| Formula | Symmetry | Method | Magnetization M [μ_B/atom] |
|---|---|---|---|
| Hf2ScSb | Cmcm | r2SCAN meta-GGA | 0.00 |
| Zn2Pd3Sr | P6/mmm | r2SCAN meta-GGA | 0.00 |
| CoSr2TeO6 | P2_1/c | r2SCAN+U | 0.00 |
| Hf6ON2 | P-31m | r2SCAN meta-GGA | 0.00 |